Q: What does r²SCAN give for Ba2GeZn2 (No. 12)?
A: The worst-axis resistivity scaling figure of merit ρ0 × λ is 79.9 ×10⁻¹⁶ Ω m² and the charge-current spin polarization Pj is -20 %.

Task: estimate the r2SCAN+U result for CePuI4 (Imma).
Answer: worst-axis resistivity scaling figure of merit ρ0 × λ 145 ×10⁻¹⁶ Ω m² and charge-current spin polarization Pj 100 %

Q: What does r²SCAN give for Ir2MoNi (No. 59)?
A: The worst-axis resistivity scaling figure of merit ρ0 × λ is 18.6 ×10⁻¹⁶ Ω m².

Q: What does r2SCAN+rVV10 give for In2Sn2Bi (P-3m1)?
A: The worst-axis resistivity scaling figure of merit ρ0 × λ is 11.3 ×10⁻¹⁶ Ω m².

Task: estimate the r²SCAN result for Mg2Pd4YZn (No. 166).
Answer: worst-axis resistivity scaling figure of merit ρ0 × λ 14.0 ×10⁻¹⁶ Ω m²

Q: What does r²SCAN give for In2Sr8Tl (No. 12)?
A: The worst-axis resistivity scaling figure of merit ρ0 × λ is 166 ×10⁻¹⁶ Ω m² and the charge-current spin polarization Pj is 93 %.

Task: estimate the r²SCAN result for CaPt8Sc3 (No. 160).
Answer: worst-axis resistivity scaling figure of merit ρ0 × λ 18.2 ×10⁻¹⁶ Ω m²

Q: What does r²SCAN give for AsTa3Te3 (No. 176)?
A: The worst-axis resistivity scaling figure of merit ρ0 × λ is 87.7 ×10⁻¹⁶ Ω m².

Task: estimate the r²SCAN result for Zr3PtS (Cmcm).
Answer: worst-axis resistivity scaling figure of merit ρ0 × λ 20.3 ×10⁻¹⁶ Ω m²

Q: What does r²SCAN give for Mg3MnTa3N8 (R-3m)?
A: The worst-axis resistivity scaling figure of merit ρ0 × λ is 73.2 ×10⁻¹⁶ Ω m².

Task: estimate the r²SCAN result for AuCrCuMn (No. 119).
Answer: worst-axis resistivity scaling figure of merit ρ0 × λ 13.4 ×10⁻¹⁶ Ω m² and charge-current spin polarization Pj 26 %

Task: estimate the r²SCAN result for Ni2CuAuZn4 (R-3m).
Answer: worst-axis resistivity scaling figure of merit ρ0 × λ 10.5 ×10⁻¹⁶ Ω m²

Task: estimate the r²SCAN result for Y12Co5Te (Immm).
Answer: worst-axis resistivity scaling figure of merit ρ0 × λ 93.2 ×10⁻¹⁶ Ω m² and charge-current spin polarization Pj 3 %

Task: estimate the r²SCAN result for Fe4Nb5Si4 (No. 87).
Answer: worst-axis resistivity scaling figure of merit ρ0 × λ 31.2 ×10⁻¹⁶ Ω m²

Q: What does r²SCAN give for Sc4Ru2GaSn (R-3m)?
A: The worst-axis resistivity scaling figure of merit ρ0 × λ is 16.7 ×10⁻¹⁶ Ω m².

Q: What does r²SCAN give for Pd12Pt3Al (P4/mmm)?
A: The worst-axis resistivity scaling figure of merit ρ0 × λ is 14.6 ×10⁻¹⁶ Ω m² and the charge-current spin polarization Pj is 14 %.